Calculated properties

| Compound | Symmetry | Case | Functional | Migration barrier for interstitial Cu [eV] |
|---|---|---|---|---|
| rhombohedral RhInSr₃O₆ | R3̄c | - | r²SCAN (on a learned potential's structures, which DFT didn't relax again where its forces were small, with any size correction from that potential's own relaxations) | 0.61 |
| cubic Sr₄P₆ON₁₂ | I4̄3m | ion: Cu, by: interstitial, directions: 1 | r²SCAN (on a learned potential's structures, which DFT didn't relax again where its forces were small, with any size correction from that potential's own relaxations) | 2.46 |